Calculations on tetragonal ordered Sc2Rh4ZnAl0.5Ga0.5 [I4/mmm, no. 139] with r²SCAN yield a DOS near EF (about ±0.4 eV) of 0.297 states/eV per atom.